1. Si(100)-(2×1), with one Cl on each dimer atom, etch step (*Si)2CCl2 + HCl(g) → (*Si)CHCl2 + *SiCl (HCl breaking the C-Si back bond; once the site has reacted with 1 Cl2; C in place of the reacting Si atom), 1.18 nm² cell: HSE06-D3(BJ)//r2SCAN+rVV10 with a CCSD(T) cluster correction (remark: not checked against measurements; includes the strain of a crowded layer) adsorption energy of the pre-reaction complex (negative if exothermic) -0.15 eV, product energy relative to the separated reactants -0.58 eV